Calculated properties

When a surface Hf atom (bonded to 5 O, and to F of the adsorbate; 0.9 Å below the adsorbate-free surface's top heavy atom; Hf-O 1.92 to 2.41 Å, Hf-adsorbate F 2.08 Å) beside reacted hexafluorobutadiene (split into C4F4 (on Hf and O) and 2 × F (on Hf)) on bare monoclinic HfO2(001) (coverage 0.95 per nm²) is calculated with PBEsol ΔSCF on r2SCAN+rVV10 geometries (remark: its lab check passed, but had no case like this; the surface is metastable, as it has a lower form; other products may be lower; less sure for a transition metal in a compound), the Hf 4f7/2 relative binding energy (substrate line set to zero) is 0.33 eV.